Simulation summary

ωB97M-V//r2SCAN+rVV10 gives the reaction [C5H7O2]* + Mo(MeCp)(CO)2(NO) → [C5H7O2]Mo(MeCp)(CO)(NO)* + CO (Mo(MeCp)(CO)2(NO) = dicarbonyl(methylcyclopentadienyl)(nitrosyl)molybdenum) at a full inhibitor layer of acetylacetone (enol) (bound by Hacac + NH2* → C5H7O2* + NH3; 3.4 per nm²), less one molecule per cell, on amorphous Si3N4 with 4.3 NH2 and 4.3 NH per 100 Å² of surface (surface cell area 1.16 nm²) (remark: not checked against measurements; its edge-sharing tetrahedra may be unusually reactive; one patch of a glass that a learned potential made; the slab has a lower form) a reaction energy with the products still adsorbed, referenced to the separated reactants of -0.03 eV and a reaction energy from the separated reactants to the separated products of 0.27 eV. rev-vdW-DF2 gives Al(CH3)F2* ⟶ Al(CH3)F* + F* at the Al-terminated (110) facet of γ-phase TiAl (remark: this method puts whole depositions too far uphill) an energy change of the surface reaction, each species adsorbed on its own of 0.43 eV. optB88-vdW//rev-vdW-DF2 predicts that the bond-breaking step that turns adsorbed CH3CH into adsorbed CH2CH plus hydrogen adatom on Al/Ni-terminated NiAl(110) (remark: not checked against measurements) has an energy change of the surface reaction, each species adsorbed on its own of -0.02 eV. rev-vdW-DF2 predicts that scission of SiHI2* into SiHI* and I* on Si-terminated MnP-type RhSi(011) (cell axes ordered b < a < c) (remark: not checked against measurements) has an energy change of the surface reaction, each species adsorbed on its own of -0.31 eV. rev-vdW-DF2//r2SCAN+rVV10 predicts that the reaction SiHCl2* → SiCl2* + H* (decomposition of an adsorbed fragment; the group's H moves to a surface Si atom that is three or more bonds from its site, and its Si atom bonds to a surface Ge atom that is two bonds from its site) at the two atoms of one dimer (Si-SiHCl2 and Si-H) on otherwise clean Si0.5Ge0.5(001)-2×1, strained to the lattice of Si (−2.0%) (2.36 nm² cell) (remark: not checked against measurements; one random arrangement of the alloy; the reference surface relaxed to a lower form) has an E_rxn of -0.29 eV. optB88-vdW//r2SCAN+rVV10 predicts that the reaction HCOOH → CHO2* + H* (by C-H scission) on W (110), bare (surface cell area 1.13 nm²) (remark: not checked against measurements) has a reaction energy with the products still adsorbed, referenced to the separated reactants of -2.06 eV. RPBE//rev-vdW-DF2 predicts that decomposition of surface-bound RuCl2(CO)2 to RuCl2(CO)* and CO* on Ru/Si-terminated CsCl-type RuSi (110) (remark: this method puts whole depositions too far uphill) has an energy change of the surface reaction, each species adsorbed on its own of -0.31 eV. optB88-vdW//r2SCAN+rVV10 predicts that the reaction [C2H5O]* + Hf(NMe2)4 → NMe2* + [C2H5O]Hf(NMe2)3 (Hf(NMe2)4 = tetrakis(dimethylamido)hafnium) at a full inhibitor layer of ethanol (bound by EtOH → C2H5O* + ½ H2; 5.9 per nm²) on bare Mo(110) (1.54 nm² cell) (remark: not checked against measurements; the separated products may be too high) has a reaction energy from the separated reactants to the separated products of 0.71 eV. optB88-vdW//rev-vdW-DF2 gives the bond-breaking step that turns adsorbed SiH3I into adsorbed SiH2I plus hydrogen adatom on Si/Ti-terminated Ti5Si3(0001) (remark: not checked against measurements; the program warned about an electronic state; an adsorbate has partly split) an energy change of the surface reaction, each species adsorbed on its own of -1.06 eV. r2SCAN+rVV10//rev-vdW-DF2 predicts that the loss of one F atom from adsorbed RuOF3 to the Ru(0001) surface, leaving RuOF2* and F* (remark: this method puts whole depositions too far uphill) has an energy change of the surface reaction, each species adsorbed on its own of -0.17 eV. optB88-vdW//rev-vdW-DF2 gives scission of surface-bound SiClCH3 into surface-bound CH3 and SiCl on the Co/Si termination of CoSi(100) (remark: not checked against measurements) an energy change of the surface reaction, each species adsorbed on its own of 0.31 eV. optB88-vdW//rev-vdW-DF2 predicts that the reaction Ti(cyclo[CCHCHCHCHCH])* → Ti* + cyclo[CCHCHCHCHCH]* on Si-terminated TiSi(210) (axes b < c < a) (remark: this method puts whole depositions too far uphill) has an energy change of the surface reaction, each species adsorbed on its own of 1.78 eV. HSE06-D3(BJ)//r2SCAN+rVV10 predicts that the reaction BCl3 → BCl2* + Cl* (opening one of the surface's Si-Si bonds) on Cl/Si(100)-(2×1) at one Cl per dimer atom (surface cell area 1.18 nm²) (remark: not checked against measurements) has a reaction energy with the products still adsorbed, referenced to the separated reactants of 1.65 eV. rev-vdW-DF2 predicts that dissociation of adsorbed SiF3CH3 into SiF2CH3* and F* on Si-terminated TaSi2(10-12) (remark: not checked against measurements) has an energy change of the surface reaction, each species adsorbed on its own of 0.05 eV. RPBE//rev-vdW-DF2 gives SiH4(a) + Br(a) → SiH3(a) + HBr(a) on C54 TiSi2(111) (Si-terminated) (remark: not checked against measurements; a pose with a barely broken bond is lower) an energy change of the surface reaction, each species adsorbed on its own of 0.79 eV. optB88-vdW//r2SCAN+rVV10 gives the reaction Hf(OtBu)4 → Hf(OtBu)3* + OtBu* (Hf(OtBu)4 = tetrakis(tert-butoxo)hafnium) on amorphous Ta2O5 film surface with an areal OH density of 4.7/nm² (surface cell area 1.27 nm²) (remark: not checked against measurements; one patch of a glass that a learned potential made; the slab has a lower form) a reaction energy with the products still adsorbed, referenced to the separated reactants of -2.42 eV. r2SCAN+rVV10 predicts that the reaction O-H* + Hf(NMe2)4 → O-Hf(NMe2)3* + HNMe2 (Hf(NMe2)4 = tetrakis(dimethylamido)hafnium) at a full inhibitor layer of (dimethylamino)trimethylsilane (bound by SiMe3(NMe2) + H* → SiC3H9* + C2H7N; 2.5 per nm²) on disordered RuO2 layer on Ru(0001), with 3.8 OH per nm² (a model of ruthenium's native oxide) (1.57 nm² cell) (remark: not checked against measurements; a surface atom is drawn up, over an unknown barrier; one patch of a glass that a learned potential made) has a reaction energy with the products still adsorbed, referenced to the separated reactants of -0.86 eV. RPBE//rev-vdW-DF2 predicts that the bond-breaking step that turns adsorbed Al(CH3)Cl2 into adsorbed Al(CH3)Cl plus chlorine adatom on Al/Co-terminated CoAl(110) (remark: this method puts whole depositions too far uphill) has an energy change of the surface reaction, each species adsorbed on its own of -0.30 eV. rev-vdW-DF2//r2SCAN+rVV10 predicts that the reaction O-H* + MoCl5 → O-MoCl4* + HCl at a full inhibitor layer of 3-hexyne (bound by hexyne + H* → C6H11*; 2.7 per nm²), less one molecule per cell, on amorphous TiO2 film surface with an areal OH density of 4.1/nm² (surface cell area 1.46 nm²) (remark: not checked against measurements; one patch of a glass that a learned potential made; the separated products may be too high) has a reaction energy from the separated reactants to the separated products of -0.35 eV. r2SCAN+rVV10 predicts that the reaction O-H* + Ru(EtCp)(NC4H4) → O-Ru(NC4H4)* + EtCpH (Ru(EtCp)(NC4H4) = (ethylcyclopentadienyl)(pyrrolyl)ruthenium) on TiN(111) ending in a complete oxygen layer at the would-be nitrogen sites, with every third O atom bonded to H (surface cell area 0.93 nm²) (remark: not checked against measurements) has a reaction energy with the products still adsorbed, referenced to the separated reactants of 0.85 eV, a reaction energy from the separated reactants to the separated products of 1.23 eV and a desorption energy of the gaseous by-product of 0.39 eV. RPBE//r2SCAN+rVV10 gives the etch step *ReO + *O → ReO2(g) (the Re is an adatom, and takes O from the terrace) on Re(0001) with 8.6×10¹⁴ cm⁻² O adsorbed on the terrace (1.05 nm² supercell) (remark: not checked against measurements) a ΔEr to the lowest-energy adsorbed product found of -0.29 eV. rev-vdW-DF2 on r2SCAN+rVV10 geometries predicts that the reaction Zr-O + NH3 → Zr-NH2 + H-O of one molecule with one Zr-O bond in ZrO2 in non-crystalline form (at a typical 2.05 Å bond making Zr–O–Zr angles of 98° and 140°, target Zr bonded to 7 O, leaving O to 3 Zr) (remark: the same calculation in r2SCAN+rVV10 missed its lab check on reaction energies; a learned potential made the glass; other bonds change too; the search is unsure in glasses with a metal; the attacked bond doesn't fully break; includes a lasting rearrangement of the glass) has a ΔEr with respect to the isolated gas molecule and the empty glass host (exothermic if < 0) of 2.01 eV. optB88-vdW//rev-vdW-DF2 gives the reaction RhCl(CO)2* + AlH3* → AlH3Cl* + Rh(CO)2* on the Al/Rh-terminated RhAl(110) surface (remark: this method puts whole depositions too far uphill) an energy change of the surface reaction, each species adsorbed on its own of -1.02 eV. r2SCAN+rVV10//rev-vdW-DF2 gives the elementary step *NH → *H + *N on Rh(211) (remark: not checked against measurements; the slab's lower magnetic state isn't used) an energy change of the surface reaction, each species adsorbed on its own of -0.22 eV. rev-vdW-DF2//r2SCAN+rVV10 gives the reaction OH* + FC6H4NH2 → C6H5FN* + H2O on methylated amorphous SiO2 (a model of SiOCH), with 2.8 Si-CH3 and 1.4 OH per nm² (1.45 nm² cell) (remark: not checked against measurements; one patch of a glass that a learned potential made; the slab may have a lower form) a reaction energy with the products still adsorbed, referenced to the separated reactants of -0.17 eV, a reaction energy from the separated reactants to the separated products of 0.20 eV and a desorption energy of the gaseous by-product of 0.37 eV. optB88-vdW//rev-vdW-DF2 gives the reaction Si3H8* → SiH3SiH2SiH2* + H* on Mo/Si-terminated tetragonal MoSi2(110) (remark: not checked against measurements; an adsorbate has partly split; a bond is so stretched that an adsorbate may be little more than its pieces) an energy change of the surface reaction, each species adsorbed on its own of -0.09 eV. optB88-vdW//r2SCAN+rVV10 gives the reaction [C2H3O2]* + MoOF4 → F* + [C2H3O2]MoOF3* at a full inhibitor layer of acetic acid (bound by AcOH + OH* → C2H3O2* + H2O; 5.4 per nm²), less one molecule per cell, on amorphous Al2O3 film surface with an areal OH density of 7.2/nm² (surface cell area 1.11 nm²) (remark: not checked against measurements; in the adsorbed product the ligand only bridges to the surface; one patch of a glass that a learned potential made; the reference layer relaxed to a lower form; the slab has a lower form) a reaction energy with the products still adsorbed, referenced to the separated reactants of -0.81 eV. rev-vdW-DF2 gives the bond-breaking step that turns adsorbed SiH3Cl into adsorbed SiH3 plus chlorine adatom on Co/Si-terminated CoSi2(110) (remark: not checked against measurements) an energy change of the surface reaction, each species adsorbed on its own of -0.94 eV. RPBE//rev-vdW-DF2 predicts that the loss of one H atom from adsorbed CH2CHCH2 to the Cu(111) surface, leaving CH2CCH2* and H* (remark: not checked against measurements) has an energy change of the surface reaction, each species adsorbed on its own of 1.06 eV. RPBE//r2SCAN+rVV10 predicts that the ligand transfer O* + SO2Cl2 → O-SO2Cl* + Cl*, which hands Cl to a top Cu atom (originally bonded to 1 O) on bare Cu2O(111) (1.24 nm² cell) (remark: not checked against measurements) has a reaction energy from the separated reactants to the product of -1.53 eV. rev-vdW-DF2 gives Ta(N(CH3)2)(NH2)* → Ta(NH2)* + N(CH3)2* on the N-terminated ε-TaN(10-11) surface (remark: this method puts whole depositions too far uphill) an energy change of the surface reaction, each species adsorbed on its own of 0.17 eV. r2SCAN+rVV10//rev-vdW-DF2 predicts that the loss of one F atom from adsorbed IrF6 to the Ir(111) surface, leaving IrF5* and F* (remark: this method puts whole depositions too far uphill) has an energy change of the surface reaction, each species adsorbed on its own of -0.82 eV.